ordered Zr0.75Ti0.25O2 (Amm2), under uniaxial strain of -0.5% in the [100] direction by rigid-ion Morse (force field) (remark: doubtful) -> E(ε) − E(0) 0.221 meV atom⁻¹, uniaxial stress (+ tensile, − compressive) -1.268 GPa
N2NbZr (P4/mmm), (001) plane strained biaxially by +1%, remaining dimensions unchanged by MACE-MPA-0 (machine-learned potential) -> E(ε) − E(0) 4.765 meV atom⁻¹, mean biaxial stress (tension positive) 6.326 GPa